formula  case  functional  remark  result
Mo/N-terminated β-Mo2N(001) with adsorbed HN(CH3)2  -  rev-vdW-DF2  -  closest N(ads)–Mo(surf) contact 2.30 Å; d_C–N of the adsorbed species 1.48 Å
HfCp(NMe2)3 adsorbed on Mo(110), with half a layer of O in threefold hollows (2×1)  coverage 0.89 per nm², intact  r²SCAN+rVV10  at best metastable, as a reacted form is lower in r2SCAN+rVV10  shortest bond length between an N atom of the adsorbate and an Mo atom of the surface 2.32 Å; shortest bond length between an Hf atom of the adsorbate and an O atom of the surface 2.23 Å; largest change in d(Hf–N) from the free to the adsorbed molecule 0.291 Å; largest change in d(Hf–C) from the free to the adsorbed molecule 0.076 Å; largest change in d(C–N) from the free to the adsorbed molecule 0.034 Å